Calculated properties

N on C's site in a stack of monoclinic HfO2(001) between Ti3AlC(001) electrodes, electrode side of interface 1, 2.1 Å from the interface, 6 Ti neighbours, 7.5×10¹³ /cm² by PBEsol (remark: one site in one model; the oxide holds a little charge at the Fermi level; only its sign was checked against measurements) -> electron injection barrier shift (positive = EWF increase) 0.00 eV
one extra In atom in porous carbon-doped silicon oxide (SiCOH) with two methyl groups for each three Si, in the +1 charge state, mean over the most stable site of each cell by r²SCAN (remark: the glass is a bond-switching model) -> net atomic charge of In from Bader analysis 0.88 e, total magnetisation 0 Bohr magnetons
gas-phase ion-pair formation e⁻ + MoCp2(OH) → MoCp(OH)⁺ + Cp⁻ + e⁻ by ωB97M-V//ωB97X-D3(BJ) (remark: not checked against measurements) -> thermochemical reaction threshold ΔE(0 K) 7.62 eV
decomposition of HCN* into CN* and H* over Ni/Si-terminated NiSi(010) (lattice constants ordered b < a < c) by harmonic transition-state theory on optB88-vdW//rev-vdW-DF2 (remark: the same calculation in rev-vdW-DF2 missed its lab check on barriers; the surface itself rearranges) -> decadic logarithm of the forward rate coefficient in s⁻¹ at 200 °C 1.5, decadic logarithm of the forward rate coefficient in s⁻¹ at 300 °C 3.6, decadic logarithm of the forward rate coefficient in s⁻¹ at 400 °C 5.1, log10 of the reverse rate constant in s⁻¹ at 300 °C, per site at unit coverages 4.2, log10 of the reactive sticking probability at 300 °C 0.0